## orthorhombic Pt2GeSi(1 0 0) (#31), 3.7 Å thick
DFT (PBEsol) results
density of states within about 0.2 eV of the Fermi level: 0.523 states/eV per atom